At the B2GP-PLYP-D3(BJ)//ωB97X-D3(BJ) level, the dissociative (e,2e) reaction of gas-phase SiCl₂(C₂H₄) leading to atomic Cl and rearranged SiCl(C₂H₄)⁺ (remark: not checked against measurements) shows a thermochemical threshold energy at 0 K of 11.64 eV.